First-principles data

Measurements on AlCu3 (phase not stated) find a formation enthalpy of -0.182 eV/atom (298 K). DFT-r2SCAN predicts that β1-AlCu3 has an E_form of -0.18 eV per atom.